Simulation summary

formula, symmetry, system, method, result
InGa2Sb2, P-3m1, -, DFT (r2SCAN), "near-Fermi-level density of states (DOS, window half-width ≈ 0.2 eV) 0.372 states/eV per atom; direction-averaged Drude plasma frequency 4.894 eV; free-carrier plasma energy in the ab plane 5.018 eV; ħω_p,c 4.636 eV; bulk resistivity × MFP, directional mean 18.31 10⁻¹⁶ Ω m²; resistivity–mean free path product in the basal plane 17.36 10⁻¹⁶ Ω m²"
Mn2C, I4/mcm, -, DFT (r2SCAN), volume 9.4 Å³ per atom
ZnCd2MgSe4, P-42m, -, PET-OMat-S (machine-learned potential), B_0 47 GPa
FeIr5, Cmmm, +2.4% uniaxial strain along [100], hybrid DFT (HSE06), "near-Fermi-level density of states (DOS, window half-width ≈ 0.4 eV) 0.617 states/eV per atom; largest on-site spin moment 3.672 μ_B; strain energy per atom 9.227 meV per atom; uniaxial stress (tension positive) 9.012 GPa"
Co3Fe2Mn, P4/mmm, -2.4% biaxial strain parallel to (110), DFT (r2SCAN), volume 11.1 Å³ per atom
InCuCl4, I-4, -, DFT (r2SCAN), volume 27.0 Å³ per atom
ZrTe2S6, C2/m, -, r²SCAN+D3(BJ), volume 24.4 Å³ per atom
CuNi2Co, P4/mmm, -, optPBE-vdW, total magnetic moment per atom 0.68 Bohr magnetons per atom